1. pristine p(2×2)-reconstructed Si(100) with buckled dimers, In atom (bonded to Cl, and to 2 Si of the surface) of intact adsorbed InCl3, coverage = 0.85/nm2: r2SCAN+rVV10 (remark: partly dissociated, with a bond stretched by over 18%; at best metastable, as a reacted form is lower) In–Cl bond length 2.34 angstrom, bond length between adsorbate In and surface Si 2.79 angstrom, vertical offset Δz from the highest non-H atom of the pre-adsorption surface 1.8 angstrom